Calculated properties

A-type La$_2$O$_3$, Y–Si defect pair (Y$_\text{La}$–Si$_\text{La}$), charge 0, spin 1/2, about Cs symmetry, nucleus: La with 7 O at 2.37 to 2.83 Å, 5.2 Å from the atom with the most spin
functional: PBEsol on HSE06 geometries
remark: this charge is never the stable one; the isotropic part lacks core polarization
A$_{iso}$(¹³⁹La): -1.04 MHz
anisotropic ¹³⁹La hyperfine coupling constant b (A∥ = a + 2b): 3.72 MHz